According to DFT-HSE06, non-crystalline Se-Ge-Si (39 at.% Ge and 15 at.% Si, balance Se) (remark: a learned potential made the glass) has a computed band gap excluding tail states of 1.851 eV.